First-principles data

[DFT-r2SCAN] PtCuAl [C2/m]: field gradient Vzz (Al) = 0.79 ×10²¹ V/m², field gradient's asymmetry (Al) = 0.70, quadrupole coupling size (Al) = 2.81 MHz, highest NQR line (Al) = 0.780 MHz
[DFT-r2SCAN] Li4Dy3BiS8 [#166]: field gradient Vzz (Bi) = -1.69 ×10²¹ V/m², field gradient's asymmetry (Bi) = 0.00, quadrupole coupling size (Bi) = 17.3 MHz, highest NQR line (Bi) = 2.88 MHz
[DFT-r2SCAN] HfZr3Bi2As2 [#156]: field gradient Vzz (Hf) = -5.25 ×10²¹ V/m², field gradient's asymmetry (Hf) = 0.00, quadrupole coupling size (Hf) = 428 MHz, highest NQR line (Hf) = 91.7 MHz
[DFT-r2SCAN] CaAu2 [#194]: field gradient Vzz (Ca) = 0.41 ×10²¹ V/m², field gradient's asymmetry (Ca) = 0.00, quadrupole coupling size (Ca) = 0.408 MHz, highest NQR line (Ca) = 0.087 MHz
[DFT-r2SCAN] La4AuIn12 [#229]: field gradient Vzz (La) = 6.87 ×10²¹ V/m², field gradient's asymmetry (La) = 0.00, quadrupole coupling size (La) = 34.2 MHz, highest NQR line (La) = 7.33 MHz, field gradient Vzz (Au) = 0.00 ×10²¹ V/m²
[DFT-r2SCAN] Mg2Pd5Pt [#55]: field gradient Vzz (Mg) = 0.08 ×10²¹ V/m², field gradient's asymmetry (Mg) = 0.46, quadrupole coupling size (Mg) = 0.368 MHz, highest NQR line (Mg) = 0.106 MHz
[r2SCAN+U] Mg30CoNbO32 [#123]: field gradient Vzz (Co) = -0.92 ×10²¹ V/m², field gradient's asymmetry (Co) = 0.00, quadrupole coupling size (Co) = 9.31 MHz, highest NQR line (Co) = 1.99 MHz, field gradient Vzz (Nb) = -8.95 ×10²¹ V/m², field gradient's asymmetry (Nb) = 0.00
[r2SCAN+rVV10] Fr2As2P [#69]: field gradient Vzz (As) = -19.1 ×10²¹ V/m², field gradient's asymmetry (As) = 0.67, quadrupole coupling size (As) = 143 MHz, highest NQR line (As) = 76.9 MHz, field gradient Vzz (P) = -6.82 ×10²¹ V/m², field gradient's asymmetry (P) = 0.88
[r2SCAN+U] A-site-ordered perovskite EuCu3Mn4O12: field gradient Vzz (Cu) = -9.90 ×10²¹ V/m², field gradient's asymmetry (Cu) = 0.19, quadrupole coupling size (Cu) = 52.6 MHz, highest NQR line (Cu) = 26.5 MHz, field gradient Vzz (Mn) = -1.11 ×10²¹ V/m², field gradient's asymmetry (Mn) = 0.24
[r2SCAN+rVV10] RbBaBiBr6 [P-31c]: field gradient Vzz (Rb) = 1.24 ×10²¹ V/m², field gradient's asymmetry (Rb) = 0.00, quadrupole coupling size (Rb) = 4.01 MHz, highest NQR line (Rb) = 2.00 MHz, field gradient Vzz (Ba) = 4.98 ×10²¹ V/m², field gradient's asymmetry (Ba) = 0.00
[r2SCAN+U] AgCuNi2F8 [#65]: field gradient Vzz (Ni) = -2.37 ×10²¹ V/m², field gradient's asymmetry (Ni) = 0.16, quadrupole coupling size (Ni) = 9.29 MHz, highest NQR line (Ni) = 4.66 MHz
[DFT-r2SCAN] Sc4Ge2O [#139]: field gradient Vzz (Ge) = -3.31 ×10²¹ V/m², field gradient's asymmetry (Ge) = 0.00, quadrupole coupling size (Ge) = 15.7 MHz, highest NQR line (Ge) = 2.61 MHz, field gradient Vzz (O) = 4.02 ×10²¹ V/m², field gradient's asymmetry (O) = 0.00
[DFT-r2SCAN] Ta3Mn8In [#156]: field gradient Vzz (In) = 3.26 ×10²¹ V/m², field gradient's asymmetry (In) = 0.78, quadrupole coupling size (In) = 60.9 MHz, highest NQR line (In) = 9.63 MHz
[r2SCAN+rVV10] NaTlIBr [#160]: field gradient Vzz (I) = 7.21 ×10²¹ V/m², field gradient's asymmetry (I) = 0.00, quadrupole coupling size (I) = 120 MHz, highest NQR line (I) = 36.0 MHz, field gradient Vzz (Br) = 0.38 ×10²¹ V/m², field gradient's asymmetry (Br) = 0.00
[r2SCAN+rVV10] CsAtCl2 [#166]: field gradient Vzz (Cl) = 19.9 ×10²¹ V/m², field gradient's asymmetry (Cl) = 0.00, quadrupole coupling size (Cl) = 39.3 MHz, highest NQR line (Cl) = 19.6 MHz
[DFT-r2SCAN] ScMn2 [Cmcm]: field gradient Vzz (Sc) = -0.96 ×10²¹ V/m², field gradient's asymmetry (Sc) = 0.03, quadrupole coupling size (Sc) = 5.09 MHz, highest NQR line (Sc) = 1.09 MHz